FeRhCoSi [F-43m, #216] / rev-vdW-DF2 / net magnetic moment μ 1.2 μB/atom
In2Al4N3As3 [P3m1, #156] / MACE-MPA-0 (machine-learned potential) / bulk modulus 94 GPa
Cu2S3 [Fdd2] / r2SCAN / average electron effective mass 0.56 mₑ
TaW4 [R-3m, #166], +1% equibiaxial strain in (11-20) / r2SCAN / lowest zone-centre optic mode frequency (negative when imaginary) 161.8 cm-1
CdAl2SeTe3 [P1, #1], -1.5% uniaxial deformation along [010] / r2SCAN (remark: without LO-TO splitting) / highest optical phonon frequency at Γ 348 cm-1
Mg2Cd5Se2Te5 [R3m, #160] / mBEEF (remark: doubtful: it includes the strain energy of another functional's geometry) / formation energy -0.7 eV atom⁻¹
NbWS4 [P2/m, #10] / BEEF-vdW / DOS within ~0.4 eV of E_F 0.480 states/eV per atom / maximum phonon frequency at Γ (simulation cell) 398.5 cm-1
MgAl2Se4 [I-4] / PBEsol / bulk modulus 36 GPa
Sr2HfPtO6 [C2/m, #12], -1.5% equibiaxial strain in (001) / r2SCAN / cell volume per atom 13 Å³/atom
MgGa2Se4 [P-42m, #111] / r2SCAN / bulk modulus 44 GPa
Sc5YO9 [P3m1, #156] / r²SCAN+rVV10 / cell volume per atom 11 Å³/atom
SrCa2SSe2 [Immm], -1.2% biaxial strain in the (001) plane / PBEsol / lowest zone-centre optic mode frequency (negative when imaginary) 109.9 cm-1 / average ε_∞ 5.560 / n_∞ (orientational average) 2.358